First-principles data

crystal & space group & method & remark & E$_{mix}$ (ref. In$_{2}$Ga$_{2}$P$_{3}$As and In$_{2}$Al$_{2}$P$_{3}$As, both R3m) [meV atom⁻¹] \\
\hline
In$_{4}$AlGa$_{3}$P$_{6}$As$_{2}$ & No. 6 & PW91 & doubtful: it includes the strain energy of another functional's geometry & 0.743 \\